First-principles data

crystal, system, functional, remark, result
CH3O on CH2CHCH2-precovered Ir(111) (2.9 CH2CHCH2/nm²), lateral cell area: 1.03 nm², r2SCAN+rVV10//rev-vdW-DF2, the same calculation in rev-vdW-DF2 missed its lab check on clean surfaces, "reaction energy to form it from the gases CH4, H2O and H2 1.10 eV; E_ads − E_ads(clean surface), positive if weaker 0.00 eV"
Me-amd adsorbed on Al/Cu-terminated η2-CuAl(001) (axes b < c < a), "Me-amd: N,N'-dimethylacetamidinate", RPBE//rev-vdW-DF2, the same calculation in rev-vdW-DF2 missed its lab check, "reaction energy to form it from the gases CH4, NH3 and H2 3.91 eV"
"cyclo[CH2CH2CH2CHCH2CH2CHCH]/θ-CuAl2(101), Al/Cu termination", -, rev-vdW-DF2, this method missed its lab check, formation energy w.r.t. CH4(g) + H2(g) 6.65 eV
N at the O site near the Al0.25Ga0.75N(0001) interface with Al2O3 on top, "1.7 Å into the amorphous Al2O3 from interface 2, the N face, (000-1), of Al0.25Ga0.75N against Al2O3, at a site bonded to 3 Al, Fermi level at the VBM of Al0.25Ga0.75N, against N2 molecules and O2 molecules", HISS, one site in one model; includes a wider rearrangement of the stack; not converged with the cell's size; not checked against measurements, formation energy for a defect charge of +3 2.64 eV; formation energy for a defect charge of +2 2.91 eV
SiH3SiHSiH3 on the Co/Si-terminated (100) facet of CoSi after preadsorption of 1.9 Cp rings per nm², lateral cell area: 1.56 nm², RPBE//rev-vdW-DF2, the same calculation in rev-vdW-DF2 missed its lab check on clean surfaces, formation energy w.r.t. SiH4(g) + H2(g) -1.56 eV
cyclo[C(CH2CH3)CH2CH2CH2CH2]* on Al/Ru-terminated RuAl(110), -, rev-vdW-DF2, "this method missed its lab check; some starts fell apart, so it may be short-lived", formation energy w.r.t. CH4(g) + H2(g) 4.50 eV
a-La2O3/a-SiO2 interface with a nearby oxygen vacancy, "4.9 Å from interface 1 on the amorphous La2O3 side, bonded to 4 La atoms, EF at the valence-band top of amorphous La2O3, relative to molecular O2", HSE06 hybrid DFT, one site in one model; includes a wider rearrangement of the stack; not converged with the cell's size; not checked against measurements, formation energy for a defect charge of +1 1.68 eV; formation energy for a defect charge of 0 5.60 eV; formation energy for a defect charge of -2 14.37 eV
interstitial O near the interfaces of the Hf0.5Zr0.5O2/SiO2 stack on Si(001), "2.6 Å into the amorphous SiO2 from interface 4, the lower (001) face of Si against SiO2, bonded to 1 O + 1 Si at charge 0, Fermi level at the VBM of Si, against O2 molecules", HISS, one site in one model; not converged with the cell's size; not checked against measurements, formation energy for a defect charge of 0 0.68 eV
PH2 adsorbed on Rh(100), -, RPBE//rev-vdW-DF2, the same calculation in rev-vdW-DF2 missed its lab check, formation energy w.r.t. PH3(g) + H2(g) -1.56 eV
near-interface N_O in an a-Al2O3/a-InGaZn4O7 stack, "6.4 Å into the amorphous InGaZn4O7 from interface 1, at a site bonded to 1 Ga + 1 In + 2 Zn, Fermi level at the VBM of amorphous InGaZn4O7, against N2 molecules and O2 molecules", HISS, one site in one model; a nearby site is lower; a lower state of another sort isn't counted; includes a wider rearrangement of the stack; not converged with the cell's size; not checked against measurements, formation energy for a defect charge of +5 -4.96 eV
interstitial H near the Al2SiO5/GaN(0001) interface, "GaN(000-1) N-face/amorphous Al2SiO5, interface 2, 2.8 Å into the Al2SiO5, bonds to 1 O (q = +1), to 1 Al (q = -1), EF at EV of GaN, chemical potential from H2 molecules", HSE06 hybrid DFT, one site in one model; its depth differs with its charge; not checked against measurements, formation energy for a defect charge of +1 -3.26 eV
"interstitial H near the HfO2/GaAs(001) interface, the GaAs being Ga-terminated", "5.4 Å into the GaAs from interface 2, the lower cation-terminated (001) face of GaAs against HfO2, bonded to 1 As + 1 Ga at charge +1, bonded to 1 Ga at charge -1, Fermi level at the VBM of GaAs, against H2 molecules", HSE06 hybrid DFT, one site in one model; not checked against measurements, formation energy for a defect charge of +1 0.77 eV; formation energy for a defect charge of 0 1.96 eV